At the Stillinger-Weber (force field) level, Cd5ZnS5Te [P3m1] shows a softest optical mode frequency at q = 0 (negative if unstable) of 38.30 cm⁻¹.

According to AM05, barium stannate [R-3, #148] has an incompressibility of 95 GPa. In the lab, BaSnO3 (cubic, Pm-3m) shows a bulk modulus of 146 GPa (ceramic).

According to DFT-r2SCAN, PbNa2SiSe4 [I-42m, #121] has an average volume per atom of 30.8 Å3/atom.

According to DFT-PBEsol, InNa2BO4 [I-4, #82] (remark: without LO-TO splitting) has a top zone-centre optical mode of 839 cm⁻¹.

At the DFT-PBEsol level, SnNiAu2 [P4/nmm, #129] shows a crystal density of 14.53 g/cm3, a mean nearest-neighbour distance of 2.708 angstrom, a length of lattice vector a of 4.046 angstrom, a lattice constant c of 7.980 angstrom and a mean radius of the first coordination shell around the gold site of 2.933 angstrom.

At the DFT-PBEsol level, PtCo3 [Pm-3m] shows a softest optical mode frequency at q = 0 (negative if unstable) of 117.4 cm⁻¹.

At the DFT-r2SCAN level, Pd3Al [Cmmm] (remark: doubtful) shows an avg. Fermi velocity v_F of 4.232 10⁵ m/s.

According to WC, Al2Ir3Ta [P4/mmm, #123] has a near-Fermi-level density of states (DOS, window half-width ≈ 0.2 eV) of 0.272 states/eV per atom.

At the DFT (LDA) level, MnRb2CsO4 [I-42m, #121] (remark: doubtful) shows a reciprocal of the direction-averaged inverse hole effective mass of 4.752 m₀.

According to MACE-MPA-0 (machine-learned potential), Mg6Hg2S7Se [P3m1, #156] has an average volume per atom of 24.6 Å3/atom.

At the DFT (LDA) level, W2SSe3 [P3m1, #156] shows an E_f of -0.71 eV per atom.

According to DFT-PBEsol, Sn2Zn4SeTe5 [P3m1, #156] has an average volume per atom of 24.4 Å3/atom.